{"formula": "reactant complex of the gas-phase reaction MoH2Cp2 + Si(NH2)(OSiH3)3 → MoH2(NH2)Cp + Si(OSiH3)3(cyclo[CHCHCHCHCH])", "case": "singlet; second reactant: a molecular model of an amino group on oxide; surface modeled: silicon oxynitride", "xc": "ωB97X-D3(BJ)", "Mo–C distance (bond broken in the reaction) [angstrom]": 2.23, "Mayer bond order of the reaction's scissile Mo–C bond": 2.44, "Si–N distance (bond broken in the reaction) [angstrom]": 1.68, "Mayer bond order of the reaction's scissile Si–N bond": 1.38, "r_Mo–N (bond formed during the reaction) [angstrom]": 3.91, "Mayer bond index of the Mo-N bond that the reaction creates": 0.00}
{"formula": "the transition state of the gas-phase protolysis MoCp2Cl2 + HI → MoCpCl2I + CpH", "case": "triplet path, step 1 of 2", "xc": "ωB97X-D3(BJ)", "Mo–C distance (bond broken in the reaction) [angstrom]": 2.25, "Mayer bond order of the reaction's scissile Mo–C bond": 1.71, "H–I distance (bond broken in the reaction) [angstrom]": 1.92, "Mayer bond order of the reaction's scissile H–I bond": 0.57, "r_Mo–I (bond formed during the reaction) [angstrom]": 4.85, "Mayer bond index of the Mo-I bond that the reaction creates": 0.04}
{"formula": "transition state of the gas-phase reaction MoH2Cp2 + Si(CH3)(OSiH3)3 → MoH2(CH3)Cp + Si(OSiH3)3(cyclo[CHCHCHCHCH])", "case": "singlet path, step 1 of 2; second reactant: a molecular model of a methyl; surface modeled: a low-k organosilicate", "xc": "ωB97X-D3(BJ)", "Mo–C distance (bond broken in the reaction) [angstrom]": 2.16, "Mayer bond order of the reaction's scissile Mo–C bond": 2.23, "Si–C distance (bond broken in the reaction) [angstrom]": 2.03, "Mayer bond order of the reaction's scissile Si–C bond": 0.66, "r_Mo–C (bond formed during the reaction) [angstrom]": 2.40, "Mayer bond index of the Mo-C bond that the reaction creates": 0.50}
{"formula": "homogeneous gas reaction in which MoOCl4 and In(CH3)3 swap ligands to yield MoO(CH3)Cl3 and In(CH3)2Cl", "xc": "ωB97X-D3(BJ)", "r_Mo–C (new bond in product 1) [angstrom]": 2.16, "MBO of the newly formed Mo–C bond in product 1": 1.03, "Hirshfeld stockholder charge on the first product's molybdenum atom [e]": 0.81, "new In–Cl bond length in the second product [angstrom]": 2.36, "Mayer bond order of the new In-Cl bond in the second product": 0.92, "partial atomic charge of indium in the second product (Hirshfeld method) [e]": 0.62}